| formula | symmetry | system | theory | remark | result |
|---|---|---|---|---|---|
| bare β-Si3N4(0001) | - | Hf atom (bonded to 4 N, and to 3 N of the surface) of intact adsorbed Hf(NMe2)4, coverage 0.67 per nm² | r2SCAN ΔSCF on r2SCAN+rVV10 geometries | not checked against measurements; the surface is metastable, as it has a lower form; partly dissociated, with a bond stretched by over 18%; less sure, as electrons probably drifted into a level that the hole pulls down; less sure for a transition metal in a compound | core-level Hf 4f7/2 binding-energy shift (relative to Hf bonded to 4 N in gaseous Hf(NMe2)4) 1.91 eV; final-state (screening) part of the Hf 4f7/2 shift (relative to Hf bonded to 4 N in gaseous Hf(NMe2)4) -1.28 eV |
| gas-phase dissociative ionization e⁻ + Zr(OtBu)2 → Zr(OtBu)⁺ + OtBu + 2 e⁻ | - | - | ωB97M-V//ωB97X-D3(BJ) | not checked against measurements; spin-contaminated | thermochemical threshold energy at 0 K 10.86 eV |
| a-AlF₃ | - | ligand transfer F* + HCl → Cl* + HF, which hands Cl to a top Al atom (originally bonded to 5 F), lateral cell area of 1.39 nm² | RPBE//r2SCAN+rVV10 | r2SCAN+rVV10 missed its lab check on barriers; a higher saddle may lie on the way; one site of one small amorphous model; the barrier may be largely the molecule's release from another site | activation barrier (from the adsorbed state) 0.76 eV; transition-state energy (relative to the separated reactants) 0.53 eV; reverse barrier (from the adsorbed products) 0.08 eV; overall barrier (largest rise from any state to a later one, desorption included) 0.76 eV |
| zircon-type HfO₄Si | - | vacancy on the Hf sublattice (VHf), net magnetization 1 μB (q = +1), 0 μB (q = 0) | HISS | such values missed their lab check | vertical emission energy if radiative (electron capture at charge +1) 4.92 eV; vertical photoionization energy (electron release from charge 0) 8.17 eV; vertical photoionization energy (hole release from charge +1) 3.28 eV |
| Si(001) surface covered with SiO₂ | - | Si dangling bond (backed by three Si, a model of the Pb1 centre) with added O near the interface, 0.7 Å deep in Si, measured from interface 2 | HISS | one site in one model; the site was built around H, so may be tight; a lower structure may be missing; the passivant also bonds to other atoms; the defect moves or rebonds away from this site; not checked against measurements | binding energy (positive if bound) relative to a free O atom (charge +1 before and after) 6.23 eV; binding energy (positive if bound) relative to a free O atom (Fermi level at the VBM of Si) 6.17 eV |
| NiSi(010) (clean surface, Pnma indexing, b = shortest axis) | - | reacted F2 (split into 2 × F (on Si)), surface coverage 0.89 nm⁻² | r2SCAN on r2SCAN+rVV10 geometries | the thin slab distorts; the surface is metastable, as it has a lower form; other products may be lower | work function with the adsorbate 5.12 eV |
| CH2 adsorbed on bare RuAl(110) | - | coverage 1.00 per nm², intact | r2SCAN+rVV10 | - | net Bader charge on the adsorbate -0.67 e; work function change on adsorption -0.14 eV; magnitude of the adsorbate's Hirshfeld spin moment 0.00 μB |
| an isolated pair of neutral Ti and Te atoms | - | lowest electronic state found, head-on collision, by centre-of-mass energy | scalar-relativistic MP2 | not checked against measurements | distance of closest approach (at 1 eV) 1.900 Å; distance of closest approach (at 3 eV) 1.825 Å; distance of closest approach (at 10 eV) 1.658 Å; distance of closest approach (at 100 eV) 1.137 Å; distance of closest approach (at 300 eV) 0.862 Å; distance of closest approach (at 1000 eV) 0.611 Å |
| amorphous ternary oxide containing indium and zinc in a mole ratio of 2 to 1 | - | O atom (bonded to 1 In and 2 Zn at 1.88 to 2.10 Å), non-defective cell, melt-quench realization 1 | LAK on r2SCAN geometries | such values missed their lab check; a learned potential made the glass | quadrupole coupling C_Q of ¹⁷O 3.79 MHz |
| diamond-cubic Ge | Fd-3m, No. 227 | substitutional Sn (SnGe), 1 × 10²⁰ neutral defects per cubic centimeter | PBEsol (partly with r2SCAN force constants) + T-matrix and Boltzmann transport | the same calculation in r2SCAN missed its lab check; the host's gap nearly or wholly closes in this functional | lattice thermal conductivity at 200 K 61.6 W/(m K); lattice thermal conductivity at 400 K 30.5 W/(m K); lattice thermal conductivity at 600 K 19.8 W/(m K) |
| tetragonal (P42/nmc) Hf0.5Zr0.5O2 with La on 12.5% of the cation sites and Ta on 12.5% of the cation sites | - | stress-free, one quasi-random Hf12Zr12La4Ta4O64 cell | HSE06 | not checked against measurements; the tetragonal cell is distorted, and is tetragonal only on average | shortest edge of the pseudocubic cell 5.145 Å; middle edge of the pseudocubic cell 5.163 Å; longest edge of the pseudocubic cell 5.295 Å |
| aqueous Si-C bond scission in Si(OH)₃-CH₃ (low-k OSG cluster model) by 2 HF | - | explicit solvation by 3 extra waters, 1 molar etchant in preassociated form, associative channel | PBE0-D3(BJ)/SMD//B3LYP-D4 | this method missed its lab check; the change with temperature is unreliable | log10 of the Eyring rate per bond in s⁻¹ (80 °C, 1 mol/L of preassociated etchant) -13.2 |
| the aqueous cleavage of the Si-N bond of Si(NHSiH3)2(OH)-NHSiH3 (a cluster model of silicon nitride) by NH2OH (by its O) | - | 3 further explicit waters, etchant at 1 mol/L, associative path | PBE0-D3(BJ)/SMD//B3LYP-D4 | this method missed its lab check; ωB97M-V's Si-N barriers are far below those from measured etch rates | Gibbs energy barrier at 25 °C (largest rise from the reactants or any minimum reached first) 58.2 kJ/mol; log10 of the Eyring rate per bond in s⁻¹ (25 °C, 1 mol/L of etchant) 2.6 |
| gaseous AlH(vinyl) | - | name: hydrido(vinyl)aluminium | ωB97M-V//ωB97X-D3(BJ) | - | change in the cation's energy on relaxing from the neutral's geometry -0.84 eV; change in the anion's energy on relaxing from the neutral's geometry -0.38 eV |
| amorphous ternary oxide containing indium and gallium in a mole ratio of 1 to 2 | - | O atom (bonded to 1 In and 3 Ga at 1.91 to 2.36 Å), non-defective cell, melt-quench realization 1 | r2SCAN | such values missed their lab check; a learned potential made the glass | quadrupole coupling C_Q of ¹⁷O 4.83 MHz; field-gradient asymmetry η 0.30 |
| Si0.5Ge0.5(100)-(2×1), with one H on each dimer atom | - | Cl atom (bonded to Al; one of 3 alike) of intact adsorbed AlCl3, coverage 0.82 per nm² | HSE06 ΔSCF on r2SCAN+rVV10 geometries | not checked against measurements; one random arrangement of the alloy | core-level Cl 2p3/2 binding-energy shift (relative to Cl bonded to Al in gaseous AlCl3) -2.62 eV |